crystal, symmetry, case, method, remark, result
CaTm5MgS8, Immm, -, r2SCAN, -, absolute reflectance anisotropy between polarizations at 555 nm 6 points
Mn₃Fe, No. 47, -, r2SCAN, -, volume 13 Å^3/atom
BeB₂S₄, No. 82, -, HSE06, -, magnetic moment per atom 0.0 Bohr magnetons per atom
TaPt₂, No. 63, (001) surface, r2SCAN, -, vacuum work function 5.0 eV
Zn3BeAl8O16, P63mc, -, r2SCAN, -, highest AO figure of merit for longitudinal acoustic waves 0.36 10⁻¹⁵ s³/kg; largest Brillouin scattering figure of merit n⁷p²/ρv 2.6 10⁻⁹ m² s/kg; pressure derivative of the average refractive index (dn/dP) -1.10 10⁻³ per GPa; largest stress-optical coefficient 1.90 per TPa
Li2BeGeS4, I-4, -, DD-r2SCANH with spin-orbit coupling, -, Eg^dir − Eg (DD-r2SCANH) 0.32 eV
Ba₂ZnBi₂, No. 72, -, r2SCAN+rVV10, -, compression modulus 33 GPa
ReRuP, Pnma, (112) surface, r2SCAN, -, vacuum work function 4.6 eV
Si7C9, P3m1, -, "MPB, on r2SCAN+rVV10 with the gap of HSE06", the shortest wavelength that was tried, shortest wavelength with anomalous dispersion in a waveguide 507 nm
Sc12C5S7, P-31m, -, r2SCAN, -, formation energy from the elements -1.7 eV/atom
TeSe2, R-3m, temperature: 300, "Boltzmann equation in PET-MAD, on a structure that the potential relaxed and DFT didn't", -, "coherence fraction κC/κL at 300 K (MLIP, BTE) 7.93 %; four-phonon scattering fraction for heat-carrying phonons at 300 K (BTE, MLIP) 9.7 %; Λ50 at 300 K (phonon BTE, MLIP) 13.6 nm; 300 K lattice thermal conductivity (LTC) along a from the Peierls–Boltzmann equation using a machine-learned potential 3.29 W m⁻¹ K⁻¹; κph,b (300 K, MLIP + BTE) 3.29 W m⁻¹ K⁻¹; lattice contribution to the c-axis thermal conductivity at 300 K from Boltzmann transport theory with a machine learning potential (MLP) 0.43 W m⁻¹ K⁻¹"
TaNbNi₈, No. 83, "(121) surface, non-spin-polarized", r2SCAN, -, surface energy per unit area 2.3 J/m2
La₄Ru₂Cl, No. 166, -, r2SCAN+rVV10, -, formation energy from the elements -0.8 eV/atom
Li₃Ti₃Ta₂Co₅Ge₅, No. 160, -, r2SCAN, -, calculated band gap 1.3 eV
Nb₂In₁₁S₄, No. 164, -, r2SCAN, -, magnetic moment per atom 0.0 Bohr magnetons per atom
Ac₃NbO₇, No. 35, -, r2SCAN, -, formation energy from the elements -3.5 eV/atom
MgB₇, No. 74, -, HSE06, -, calculated direct gap Eg^dir 2.47 eV
CdBe2Te3, Cc, (110) surface, r2SCAN+rVV10, -, surface energy per unit area 0.5 J/m2
Ba₂HgTaO₆, No. 225, (210) surface, r2SCAN, -, vacuum work function 5.6 eV
HgCd3Se4, I-42m, (001) surface, r2SCAN+rVV10, -, surface energy per unit area 0.4 J/m2
Mg₂As₂Te₂Se₃, No. 164, temperature: 300, Boltzmann equation in r2SCAN+rVV10, -, "direction-averaged lattice contribution to the thermal conductivity at 300 K from Boltzmann transport theory at the r2SCAN level 1.52 W m⁻¹ K⁻¹; mean phonon Γ/ω at 300 K (r2SCAN BTE) 5.12 %; proportion of κL due to wave-like phonon tunnelling at 300 K (Boltzmann equation, r2SCAN) 17.39 %"
Os8Al4Ge3Si6, C2/c, -, r2SCAN, -, volume 14 Å^3/atom
BaLaCu₂O₆, No. 225, -, r2SCAN, -, formation energy from the elements -1.9 eV/atom
Bi₂GaO₆, No. 136, (211) surface, r2SCAN, -, surface energy per unit area 0.7 J/m2
Sc₄Mo₃, No. 148, -, r2SCAN, -, compression modulus 95 GPa
Cs3SbTe4, Pnma, (001) surface, r2SCAN+rVV10, -, surface energy per unit area 0.2 J/m2
Ag₂HgSiTeS₃, No. 8, -, "G₀W₀@r2SCAN, with spin-orbit coupling where it matters, at 300 K", -, n-type DOS effective mass md* at the G₀W₀ level 0.22 m_0
Cs₄Cu₆O₅, No. 157, -, r2SCAN+U, -, compression modulus 16 GPa
InSb3S6, P21/m, -, r2SCAN+rVV10, -, compression modulus 22 GPa
GeSe, R3m, (01-12) surface, r2SCAN, -, surface energy per unit area 0.2 J/m2
LuCoTe, F-43m, -, r2SCAN, -, formation energy from the elements -0.7 eV/atom
Zr₃B₄N, No. 187, -, r2SCAN, -, D_calc 6.40 g cm⁻³; E_hull (compound itself excluded from the hull) 24 meV/atom; cohesive energy Ec 7.09 eV/atom; total density of states (TDOS) at EF 0.17 per eV per atom